Simulation summary

Compound & Space group & System & Functional & Remark & Result \\
\hline
4H-SiC(0001), with one OH on each top Si atom & - & reaction O-H* + MoO2Cl2 → O-MoO2Cl* + HCl (first ligand exchange), 0.98 nm² cell & HSE06-D3(BJ)//r2SCAN+rVV10 & not checked against measurements; on the hexagonally stacked one of this polytype's two terraces & adsorption energy of the reactant before it reacts (negative values mean binding) -0.52 eV; energy of reaction between isolated reactants and isolated products -0.44 eV; energy of reaction from isolated reactants to isolated products, at the best site identified -0.52 eV; reaction energy to the adsorbed product state, referenced to the separated reactants, before desorption -0.78 eV; E_des (product) 0.34 eV \\
bond scission of adsorbed CH3C(C)C(CH3)CO that gives CH2C(C)C(CH3)CO* and H* on ruthenium (10-15) & - & - & RPBE//rev-vdW-DF2 & - & energy barrier for the surface reaction from the adsorbed initial state 0.24 eV \\
copper & Fm-3m, No. 225 & F-H pair (F on Cu's site and interstitial H), 108-site supercell, 2.40 Å apart, sharing no host neighbours, H beside 5 Cu & r2SCAN & not checked against measurements & E_bind (> 0 attractive, < 0 repulsive) 0.298 eV \\
polar orthorhombic (Pca21) HfO2 with Zr on 50% of the cation sites, with the dopants filling adjacent cation planes in turn, normal to the polar phase's a axis & - & stress-free, Hf16Zr16O64 cell & r2SCAN & not checked against measurements & tr(ε_∞)/3 4.88 \\
β-gallia & - & Te atom occupying an O lattice site (TeO), on the O site with 3 Ga neighbours at a mean 1.91 Å, net spin 1 μB at charge +3 and 0 μB at charge +2 & DD-r2SCAN & one charge is never the lowest (negative U); the host also self-traps holes; such barriers missed their lab check, and real ones can be far lower & classical hole capture barrier at charge +2 from the configuration coordinate diagram 0.27 eV; Marcus barrier for hole capture in charge state +2 0.19 eV \\
the gas-phase dissociation ZrCpMe → ZrMe + Cp & - & - & r2SCAN-D4//ωB97X-D3(BJ) & not checked against measurements; a ground state's spin is unsure & bond dissociation energy D_0 4.47 eV \\
PtAl2 & Fm-3m & F trapped at a vacancy of Pt, F next to 2 Al & r2SCAN & not checked against measurements; a lower, broken-up form of the interstitial isn't counted & E_b of interstitial F to the vacancy (no ZPE, E_b > 0 for attraction) 2.40 eV; E_b of interstitial F to the vacancy (with ZPE, E_b > 0 for attraction) 2.41 eV \\
polar orthorhombic Hf0.5Zr0.5O2 (space group 29) with cation-site Ca at 6.25% and compensating O vacancies on 3.12% of the O sublattice & - & (111) film at -2% biaxial strain, one quasi-random Hf15Zr15Ca2O62 cell & r2SCAN+rVV10 & - & volume/cation 33.12 Å^3; avg. polar displacement of anions vs. ideal fluorite lattice sites 0.271 angstrom; half the trace of the in-plane stress tensor (tensile positive) -7.6 GPa \\
gas-phase reaction Al(CH3CH(CH2)CH3)2(EtCp) → AlH(CH3CH(CH2)CH3)(EtCp) + CH3C(CH2)CH3 & - & - & r2SCAN+rVV10//PBE0-D3(BJ) & the same calculation in ωB97M-V missed its lab check on main-group barriers & activation enthalpy at 298 K (one step) 119.0 kJ/mol \\
bare W(110) & - & reaction Mo(CO)6 → Mo(CO)5* + CO* at a full inhibitor layer of 1,3-dimethylimidazol-2-ylidene (bound by IMe → C5H7N2* + ½ H2; 3.4 per nm²), 1.48 nm² cell, gas at 10 Pa & transition-state theory on rev-vdW-DF2//r2SCAN+rVV10 & not checked against measurements; from a constrained structure, not a true saddle; other bonds change too; the top may be a constrained point on the way into the layer; with estimated vibrations & log10 of the net turnover frequency in s⁻¹ at 150 °C, neglecting competing reactions 2.8; log10 of the net turnover frequency in s⁻¹ at 250 °C, neglecting competing reactions 2.1; log10 of the net turnover frequency in s⁻¹ at 350 °C, neglecting competing reactions 1.7 \\
amorphous In-Ga-O (In:Ga = 1:2) containing one interstitial O2 molecule & - & at a site beside a void where it rests at charge 0 as a triplet O2 molecule, with O bonded to no metal, and O bonded to no metal, Fermi level at the conduction band minimum, against O2 gas & HSE06 & a learned potential made the glass; not checked against measurements, and a related check on crystals missed; without dispersion; one site in one model & formation energy of the defect in the 0 charge state 1.20 eV; formation energy of the defect in the -1 charge state 0.70 eV \\
CCHCHC adsorbed on the Rh (111) facet & - & - & optB88-vdW//rev-vdW-DF2 & the same calculation in rev-vdW-DF2 missed its lab check & ΔE_form (ref. CH4(g) and H2(g)) 4.14 eV \\
carbon substituted for silicon at the (101) twin boundary in MnP-structured NiSi & - & one solute atom per 1.01 nm² & RPBE & not checked against measurements; the fracture surfaces are metastable & Rice-Wang ΔW_sep per solute, most favorable free-surface site on either side of the fracture (< 0 embrittling) -1.01 eV \\
rutile tin(IV) oxide & P4_2/mnm, No. 136 & W atom occupying a Sn lattice site (WSn), net spin 0 μB at charge +2 and 1 μB at charge +1 & r2SCAN & such values missed their lab check & lattice relaxation energy in charge state +2, starting from the relaxed structure of charge state +1 0.80 eV; Huang-Rhys parameter for charge state +2, from the relaxed geometry of charge state +1 18; effective vibrational energy ħΩ of the charge +2 state along the +2/+1 configuration coordinate 37 meV; lattice relaxation energy in charge state +1, starting from the relaxed structure of charge state +2 0.77 eV; Huang-Rhys parameter for charge state +1, from the relaxed geometry of charge state +2 17; effective vibrational energy ħΩ of the charge +1 state along the +2/+1 configuration coordinate 36 meV \\
hafnium(III) nitride & Fm-3m, No. 225 & randomly placed Al atoms on Hf sites, 12.0 per 100 lattice sites, or 24% of the Hf sites & r2SCAN on PBEsol geometries & - & approximate Hf share of the projected DOS at the Fermi level 82 %; approximate N share of the projected DOS at the Fermi level 17 %; approximate Al share of the projected DOS at the Fermi level 1 % \\
gaseous Co(mmp)2 & - & mmp: 1-methoxy-2-methyl-2-propoxo & PBE0-D3(BJ) & a ground state's spin is unsure & smallest Co-O interatomic distance, central atom to ligand 1.847 angstrom; longest Co–O distance from central atom to ligand 2.119 angstrom; IAO net atomic charge on the central cobalt atom 1.26 e; Bader charge of the central Co atom 1.31 e \\